At the revPBE level, the (11-20) AuYS2 surface (P3m1) (11.0-Å-thick slab) (remark: doubtful: the cells may differ in a second way, such as a distortion that only some of them made, so their differences needn't come from the stated change) shows a computed Eg^dir of 0.902 eV. At the DFT-HSE06 level, rock-salt MgO shows a computed Eg^dir of 6.202 eV. When MgO (Fm-3m) is measured, the band gap is 7.77 eV (rocksalt, 300 K). According to DFT-HSE06, Ga2AlAs2Sb (I-4m2) has a computed Eg^dir of 0.911 eV. According to DFT (LDA), the (11-20) B2NP surface (R3m) (8.7-Å-thick slab) has a computed Eg^dir of 0.952 eV. At the PBE0@PBE level, Ge2N2O (Cmc21) shows a computed Eg^dir of 5.007 eV. According to HSE06@PBE, a sheet of Sb2STe2 (R3m) (1 layer) has a computed Eg^dir of 1.222 eV. At the HSE03 level, the (11-20) ordered Cd0.5Zn0.5O surface (P3m1) (6.9-Å-thick slab) shows a computed Eg^dir of 1.994 eV. At the PBE+D3 level, the (10-10) wurtzite ZnO surface (8.5-Å-thick slab) shows a computed Eg^dir of 1.025 eV. When bulk ZnO (P63mc) is measured, the band gap is 3.2 eV (bulk).